Formula  Space group  Theory  Birefringence at 589 nm
CrO6V2  P-1  r2SCAN+U shifted to the HSE06 gap  0.196